According to GGA-PBEsol, Be2Si2AsP3 (C2) (remark: doubtful) has an average high-frequency dielectric constant of 10.05 and a directionally averaged long-wavelength refractive index of 3.170. At the r²SCAN+D4 level, silicon dioxide (C2) (+1.5% uniaxial strain along [100], other dimensions held) shows an average high-frequency dielectric constant of 1.968 and a directionally averaged long-wavelength refractive index of 1.403. In the lab, unstrained SiO2 (amorphous) shows an electronic permittivity of 2.1. In the lab, unstrained SiO2 (amorphous, fused silica) shows a refractive index of 1.484 (at 313.2 nm). According to r²SCAN, BaSr2CaS4 (Cmmm) has an average high-frequency dielectric constant of 4.418 and a directionally averaged long-wavelength refractive index of 2.102. According to r²SCAN, KLiZnTe₂ (I4̄m2) has an average high-frequency dielectric constant of 5.486, a directionally averaged long-wavelength refractive index of 2.342 and an optical anisotropy Δn (ne − no) of -0.173. At the BLYP level, NaIn2I3 (Immm) shows an average high-frequency dielectric constant of 4.828 and a directionally averaged long-wavelength refractive index of 2.197. According to r²SCAN, ordered BeSnP₁.₅As₀.₅ (C2) (+1.2% biaxial strain in the (001) plane) (remark: doubtful) has an average high-frequency dielectric constant of 10.28 and a directionally averaged long-wavelength refractive index of 3.206. According to r²SCAN, ordered Mg₀.₂₅Cd₀.₂₅Zn₀.₅Te (I4̄2m) has an average high-frequency dielectric constant of 6.918 and a directionally averaged long-wavelength refractive index of 2.630. At the GGA-PBEsol level, SrMg₂Ti₂O₇ (Imm2) shows an average high-frequency dielectric constant of 5.001 and a directionally averaged long-wavelength refractive index of 2.236. According to GGA-PBEsol, Li₂MgBr₂Cl₂ (Cmmm) has an average high-frequency dielectric constant of 3.244 and a directionally averaged long-wavelength refractive index of 1.801. At the r²SCAN level, SrPb₂O₂I₂ (C2/m) shows an average high-frequency dielectric constant of 4.827 and a directionally averaged long-wavelength refractive index of 2.197. At the GGA-PBEsol level, BaScTe₃ (C2/m) (remark: doubtful) shows an average high-frequency dielectric constant of 10.78 and a directionally averaged long-wavelength refractive index of 3.283. According to LDA, ordered In₀.₅Al₂.₅N₂As (R3) has an average high-frequency dielectric constant of 7.199, a directionally averaged long-wavelength refractive index of 2.683 and a wavenumber of the lowest-lying optical phonon at the Brillouin zone centre (negative if imaginary) of 102.3 1/cm. According to GGA-PBEsol, Ti4NiPt3Ge4 (P-43m) (remark: doubtful) has an average high-frequency dielectric constant of 20.13 and a directionally averaged long-wavelength refractive index of 4.487. At the r²SCAN level, AuCNS (Pnnm) shows an average high-frequency dielectric constant of 5.133 and a directionally averaged long-wavelength refractive index of 2.266. According to GGA-PBEsol, SrZn₂Cl₆ (C2/m) has an average high-frequency dielectric constant of 2.884 and a directionally averaged long-wavelength refractive index of 1.698. According to r²SCAN, Ba₅AsP₇ (Cm) (on the lattice of Ca5AsP7) (remark: doubtful) has an average high-frequency dielectric constant of 12.51 and a directionally averaged long-wavelength refractive index of 3.538. At the r²SCAN+D3(BJ)-ATM level, Mg2CdZnO4 (P-4m2) (+0.5% uniaxial strain along [001]) shows an average high-frequency dielectric constant of 3.693 and a directionally averaged long-wavelength refractive index of 1.922. According to GGA-PBEsol, CsRbPb₂STe₂ (Cm) (+3.6% shear strain between [001] and [010]) (remark: doubtful) has an average high-frequency dielectric constant of 7.083 and a directionally averaged long-wavelength refractive index of 2.662. According to GGA-PBEsol, BaRaSe₂ (Pmmn) (2 + 2 superlattice) has an average high-frequency dielectric constant of 5.407 and a directionally averaged long-wavelength refractive index of 2.325. At the EV93 level, ordered LiSn₀.₅Ge₀.₅SeS (Fmm2) shows an average high-frequency dielectric constant of 7.091 and a directionally averaged long-wavelength refractive index of 2.663. At the GGA-PBEsol level, MgIn₂Se₂S₂ (P1) shows an average high-frequency dielectric constant of 6.282 and a directionally averaged long-wavelength refractive index of 2.506. According to GGA-PBEsol, AlGa3O4F4 (P-6m2) has an average high-frequency dielectric constant of 3.004, a directionally averaged long-wavelength refractive index of 1.733 and an optical anisotropy Δn (ne − no) of -0.044. At the r²SCAN+D3(BJ)-ATM level, LaYPd₂O₅ (Pm) shows an average high-frequency dielectric constant of 6.576 and a directionally averaged long-wavelength refractive index of 2.564. At the GGA-PBEsol level, La₃Tl₃S₃TeSe₂ (Cm) shows an average high-frequency dielectric constant of 8.072 and a directionally averaged long-wavelength refractive index of 2.841.